According to r2SCAN+rVV10, a (010) slab of orthorhombic HgZn2AsI3 [No. 25] has a specific surface energy of 0.29 J/m².
According to r2SCAN meta-GGA, a (107) slab of tetragonal indium oxide (In16O17) [No. 119] (remark: may be polar) has a specific surface energy of 0.72 J/m².
At the r2SCAN meta-GGA level, a (0001) slab of rhombohedral intermetallic La4NiOs7 [No. 166] (spin-unpolarized) shows a specific surface energy of 1.19 J/m².
According to r2SCAN meta-GGA, the (101) surface of CsGaSCl2 [Immm] has a specific surface energy of 0.05 J/m².
According to r2SCAN meta-GGA, a (110) slab of tetragonal Si16BC14N [No. 111] (remark: may be polar) has a specific surface energy of 3.07 J/m².
According to r2SCAN+rVV10, the (101) surface of Ba2CdTe4 [Pc] has a specific surface energy of 0.49 J/m².
At the r2SCAN meta-GGA level, a (0001) slab of hexagonal dysprosium zirconium boride (DyZrB4) [No. 191] shows a specific surface energy of 2.89 J/m².
According to r2SCAN meta-GGA, a (21-30) slab of hexagonal ordered Ta0.75Nb0.25N [No. 187] has a specific surface energy of 3.20 J/m².
At the r2SCAN+rVV10 level, a (0001) slab of trigonal Y2Sb2B3N3Te6 [No. 143] shows a specific surface energy of 0.18 J/m².
According to r2SCAN meta-GGA, a (100) slab of tetragonal intermetallic FeNiBe2 [No. 123] has a specific surface energy of 2.64 J/m².
At the r2SCAN meta-GGA level, a (210) slab of cubic calcium indium telluride (Ca3InTe4) [No. 221] shows a specific surface energy of 0.45 J/m².
According to r2SCAN meta-GGA, a (10-12) slab of trigonal intermetallic Mn3Ni2Zn [No. 164] has a specific surface energy of 1.78 J/m².
At the r2SCAN meta-GGA level, a (10-1) slab of monoclinic K2ZnSiS4 [No. 15] (remark: perhaps lowered by a distortion) shows a specific surface energy of 0.14 J/m².
According to r2SCAN+rVV10, a (101) slab of orthorhombic BaV2O6 (barium metavanadate) [No. 55] has a specific surface energy of 0.64 J/m².
At the r2SCAN+rVV10 level, the (01-13) surface of Ca2LaN2 [P-3m1] shows a specific surface energy of 0.69 J/m².
According to r2SCAN+rVV10, the (210) surface of CdTe2 [Pa-3] has a specific surface energy of 0.43 J/m².
According to r2SCAN meta-GGA, a (100) slab of orthorhombic cesium chromium telluride (Cs2CrTe2) [No. 72] has a specific surface energy of 0.17 J/m².
At the r2SCAN meta-GGA level, a (101) slab of tetragonal Cu2HgSiTe4 [No. 82] (remark: may be polar) shows a specific surface energy of 0.38 J/m².
According to r2SCAN meta-GGA, the (22-1) surface of Th4TiGe4MoN14 [Cm] has a specific surface energy of 1.42 J/m².
At the r2SCAN meta-GGA level, the (0001) surface of Ca3Mg2Cu2Sb4 [P-3m1] shows a specific surface energy of 0.60 J/m².
According to r2SCAN meta-GGA, a (20-1) slab of triclinic CuGaGeSiAsP3 [No. 1] has a specific surface energy of 0.94 J/m².
At the r2SCAN meta-GGA level, a (012) slab of monoclinic PbLaBi3Nb2O11Te [No. 12] shows a specific surface energy of 0.72 J/m².
At the r2SCAN+rVV10 level, the (11-21) surface of BeGaAsTe [P3m1] (remark: may be polar) shows a specific surface energy of 0.83 J/m².
At the r2SCAN meta-GGA level, the (312) surface of Zr6InSb [Pm-3] shows a specific surface energy of 1.59 J/m².